Simulation summary

Formula, Symmetry, System, Functional, Remark, Result
solid LiMg(hmds)3, -, "molecular crystal, sp. gr. P-1, Z(primitive) = 2", PBE0-D4//rev-vdW-DF2, the same calculation in rev-vdW-DF2 missed its lab check on differences between like compounds, E_sub (no ZPE or thermal corrections) 124.4 kJ/mol; heat of sublimation at 298 K (approximated as static energy − 2RT) 119.4 kJ/mol; D4 dispersion correction to the static sublimation energy 151.4 kJ/mol
a 6-layer stack of BN in Ab Bc Ab Ca Bc Ca stacking, -, "sites lettered from the bottom, anions in capitals", rev-vdW-DF2, not checked against measurements, "ΔV (electrostatic potential averaged over atomic sites, layer 2 − layer 1, counted from the bottom) 157.2 mV; ΔV (electrostatic potential averaged over atomic sites, layer 3 − layer 2, counted from the bottom) -134.0 mV; ΔV (electrostatic potential averaged over atomic sites, layer 4 − layer 3, counted from the bottom) -141.9 mV; ΔV (electrostatic potential averaged over atomic sites, layer 5 − layer 4, counted from the bottom) -138.0 mV; ΔV (electrostatic potential averaged over atomic sites, layer 6 − layer 5, counted from the bottom) 102.9 mV"
diffusion of the pair of substitutional Cl and a vacancy on Si sites along the (101) twin boundary in C54 TiSi2, -, a < b < c, RPBE, not checked against measurements, "energy barrier to migration along [010] 2.25 eV; energy barrier to migration along [-101] 2.28 eV; lowest-direction migration energy relative to bulk 1.13 eV; migration barrier in the easiest direction minus the bulk's, plus the segregation energy -0.18 eV"
α-cristobalite SiO2(101) with a single-silanol density of 4.9 nm⁻², -, "band of the symmetric Si-C stretch of CH3 bonded to Si (mixed with the symmetric Si-O stretch of O bonded to two Si; motion of the slab's own bonds; one mode per cell) at the reacting site after the step O-H* + SiMe3(NC4H8) → O-SiMe2(NC4H8)* + CH4, 1.6 nm² supercell", DFT-PBEsol, "not checked against measurements; the product may have lower forms; less sure, as it couples to atoms that were held", out-of-plane IR intensity per cell 2.9 km/mol
gaseous SiF3(hmds)⁻, -, "doublet, anion of: (bis(trimethylsilyl)amino)trifluorosilane", ωB97X-D3(BJ), the ion is at best metastable, min. Si-F distance (centre to ligand) 1.654 angstrom; longest Si(center)–F(ligand) distance 1.713 angstrom; Si–N interatomic distance (central atom to ligand) 1.788 angstrom; smallest F-Si-F angle (at the central atom) 92 degrees; largest F-Si-F angle (at the central atom) 164 degrees; smallest F-Si-N angle (at the central atom) 96 degrees
polar orthorhombic ZrO2 (space group Pca2_1) with 3.12% of the cations replaced by Ba and 3.12% by W, -, "no applied stress, Zr30BaWO64 quasirandom supercell (one configuration), homogeneous reversal via polar-spacer layer interchange", DFT (LDA), not checked against measurements, "ΔEsw (switching barrier) 32.0 meV per formula unit; relative energy of the reversed state (initial state = 0, dopants not redistributed) -0.8 meV per formula unit; c-axis spontaneous polarization, half the polarization change on switching 55.6 μC/cm²"
Ni(CO)4 on Al/Ni-terminated NiAl(110) with 2.1 preadsorbed CH3CH(CH2)CH3 per nm², -, 0.94 nm² surface supercell, rev-vdW-DF2, this method missed its lab check on clean surfaces; an adsorbed state may be short-lived, "adsorption energy, with more negative values meaning stronger binding -1.57 eV; change in adsorption energy relative to the clean surface (positive = weaker binding) 0.16 eV"
wurtzite AlN, -, "boron–gallium complex (B_Al–Ga_Al), q = 0, point group Cs", DFT (r2SCAN), -, "interatomic distance d_B–N from the defect B, averaged over 4 adjacent N atoms 1.676 angstrom; total spin magnetic moment 0 μ_B"
SiH4* + I* → SiH3* + HI* on Mo(110) predosed to 6.2 I per nm², -, 1.12 nm² surface supercell, r²SCAN+rVV10//rev-vdW-DF2, "not checked against measurements; the layer rearranges into a higher form than its reference, and a lower one may exist; it may split as it lands; an adsorbed state may be short-lived", reaction energy with each species adsorbed separately 1.24 eV
amorphous InGaZnO4, -, "O atom (bonded to 1 In and 2 Ga; 2.96 Å from the defect) at an O vacancy holding one H (charge -1; as H on metal; the missing O was bonded to 1 In, 2 Ga and 1 Zn; nearest metals Zn at 1.9 Å, Ga at 1.9 Å, In at 2.5 Å, Ga at 2.9 Å and Ga at 3.1 Å)", DFT (r2SCAN), "not checked against measurements; a learned potential made the glass; it may ionize in a larger cell; metals trap two of the electrons, and in HSE06 such forms are almost never as stable as charge +1; includes a lasting rearrangement of the glass; without the cell's charged background, about 0.2 eV higher per unit of positive charge; with the core hole its sign may differ", "O 1s binding energy shift without final-state effects, relative to the O average in the defect-free film 0.68 eV; initial-state O 1s core-level shift (CLS) from the same atom's binding energy in the pristine structure 0.16 eV"
tetragonal CuAl2 intermetallic, I4/mcm, "unsupported (100) film with a thickness of 0.8 nm, made, 8 atomic layers, Al termination on both faces, as-cut d12 = 1.09 Å to the subsurface Al layer, ordered H overlayer on the top face, coverage 3.5 atoms nm⁻², T = 300 K, I ∥ [001]", PBEsol on rescaled r²SCAN geometries, not checked against measurements, ballistic electrical conductance per unit width with a rigid -0.2 eV shift of the Fermi level 7.75 G₀/nm; ballistic electrical conductance per unit width with a rigid -0.1 eV shift of the Fermi level 7.84 G₀/nm; ballistic electrical conductance per unit width with a rigid +0.1 eV shift of the Fermi level 7.18 G₀/nm; ballistic electrical conductance per unit width with a rigid +0.2 eV shift of the Fermi level 7.47 G₀/nm
amorphous In-Ga-Zn oxide (In:Ga:Zn = 4:1:1), -, "Ga atom (bonded to 5 O; 3.70 Å from the defect) at interstitial H (charge -1; as a hydroxyl; nearest metals In at 2.5 Å, In at 2.5 Å, Zn at 2.5 Å, In at 2.8 Å and In at 3.0 Å)", LAK on r²SCAN geometries, "such values missed their lab check; a learned potential made the glass; metals trap two of the electrons, and in HSE06 such forms are almost never as stable as charge +1; includes a lasting rearrangement of the glass; the sign means little, as η is near 1", C_Q (e²qQ/h) of ⁷¹Ga -17.6 MHz
2-atom bismuth cluster supported on β-Si3N4(10-10) bearing 4.5 NH2 and 4.5 NH per square nanometre, -, "lowest-energy structure found, unreacted with the surface", rev-vdW-DF2, the same calculation in r2SCAN+rVV10 missed its lab check; may include a change of the surface itself, "−E_form per atom of the adsorbed cluster, relative to isolated adatoms (positive = stable) 1.50 eV; single-atom removal energy, referenced to an isolated adatom on the surface 3.01 eV; per-atom atomisation energy of the adsorbed cluster into gas-phase atoms, leaving the clean slab 1.84 eV"
Pd at the Cu(001)/TiN(001) coincidence interface, -, "1 solute per 0.83 nm², 13:9 surface unit cell match, twist angle 33.7°, TiN strain 1.5% and 1.5%", DFT (r2SCAN), "not checked against measurements; an idealized interface, with no sites tried inside the TiN", free-surface segregation energy of a solute from a substitutional site in bulk Cu to the Cu fracture surface (negative if bound) -0.13 eV
H scission from adsorbed tmeda to give CH3N(CH2)CH2CH2N(CH3)CH3* and H* on Co/Si-terminated CoSi2(110), -, tmeda: tetramethylethylenediamine, r²SCAN+rVV10//rev-vdW-DF2, the same calculation in rev-vdW-DF2 missed its lab check, "energy barrier for the surface reaction from the adsorbed initial state 0.99 eV; transition-state level on the energy profile, with the gas-phase reactant as zero -0.72 eV"
TiCl2* → TiCl* + Cl* on Si/Ti-terminated Ti5Si3(0001), -, -, harmonic transition-state theory on rev-vdW-DF2, this method missed its lab check on barriers; the program warned about an electronic state, "lg(k_fwd/s⁻¹) at 200 °C 9.0; lg(k_fwd/s⁻¹) at 300 °C 9.6; lg(k_fwd/s⁻¹) at 400 °C 10.1; log10 of the reverse rate constant in s⁻¹ at 300 °C, per site at unit coverages 5.6"
"ZrO2(-111) (monoclinic, fluorinated surface, 18.0 F/nm²)", -, "reaction Zr(tfac)3* + F* + Htfac(g) → Zr(tfac)4* + HF(g) (tfac = trifluoroacetylacetonate) at a top Zr atom (originally bonded to 6 F; already out on the surface, 6.4 Å from its lattice site), restructured surface, 1.33 nm² supercell", HSE06-D3(BJ)//r²SCAN+rVV10, "not checked against measurements; a state may be metastable; crowded by its periodic images; includes a rearrangement of the surface; the surface has many rebuilt forms, and lower ones may exist; the surface is metastable, as it has a lower form", energy of reaction for ligand uptake 0.35 eV
a-GaZnO (Ga:Zn = 2:1), -, "O atom (bonded to 3 Ga; 1.65 Å from the defect) at interstitial H (charge -1; as a hydroxyl; nearest metals Ga at 2.2 Å, Ga at 2.2 Å, Zn at 2.4 Å, Ga at 2.9 Å and Ga at 3.1 Å)", DFT (r2SCAN), "not checked against measurements; a learned potential made the glass; metals trap two of the electrons; without the cell's charged background, about 0.2 eV higher per unit of positive charge; with the core hole its sign may differ", "O 1s binding energy shift without final-state effects, relative to the O average in the defect-free film 0.21 eV; initial-state O 1s core-level shift (CLS) from the same atom's binding energy in the pristine structure -0.20 eV"
the aqueous cleavage of the Si-N bond of SiF2-NH in the ring SiF2NH(SiH2NH) (a cluster model of silicon nitride) by OH⁻, -, "3 further explicit waters, etchant at 1 mol/L, an alternative to the lowest path found, associative path", DLPNO-CCSD(T)/CBS//B3LYP-D4 plus ωB97M-V/SMD solvation, this method missed its lab check; ωB97M-V's Si-N barriers are far below those from measured etch rates, Gibbs energy of activation at 25 °C taken as the largest increase from the reactants or any preceding minimum 42.8 kJ/mol
interstitial H near the interface of amorphous Al2O3 on monolayer MoS2, -, "0.4 Å into the monolayer MoS2 from interface 2, bonded to 1 S at charge +1, bonded to 1 S at charge -1", HSE06+D3(BJ), one site in one model; this method missed its lab check, "isotropic HFCC (95Mo) of the atom with the largest spin population, charge state 0 43.5 MHz"
beta-Ga2O3, C2/m, "As on Ga's site, octahedral Ga site, charge +2", PBEsol (partly with r²SCAN force constants) + T-matrix, not checked against measurements; the defect's scattering is probably a little low; a charged defect's resonance can depend on the cell's size, "lowest resonant phonon-scattering frequency, sharp or broad, from the scattering phase shifts 4.4 THz"
monoclinic ZrO2, P21/c, "Si on Zr's site next to Ta on Zr's site, charge 0, spin 1/2, about C1 symmetry, nucleus: Zr with 7 O at 2.04 to 2.28 Å, 3.47 Å from the atom with the most spin", DD-PBE0 on HSE06 geometries, hardly checked against measurements for such a metal; this charge is never the stable one; the isotropic part lacks core polarization, "b(⁹¹Zr) (axial hf coupling, A∥ = a + 2b) -1.28 MHz"
zinc-blende GeSi, F-43m, Pt on Ge's site, r²SCAN with HSE06 band edges, "unreliable, as a larger cell changes the relaxation energy greatly", Franck–Condon shift for hole capture at charge -1 0.13 eV
a-InZnO (In:Zn = 1:2), -, "Zn atom (bonded to 4 O; 3.18 Å from the defect) at interstitial H (charge +1; as a hydroxyl; nearest metals Zn at 2.4 Å, Zn at 2.5 Å, In at 2.7 Å, In at 2.7 Å and Zn at 3.0 Å)", HSE06 on r²SCAN geometries, such values missed their lab check; a learned potential made the glass, ⁶⁷Zn C_Q -23.7 MHz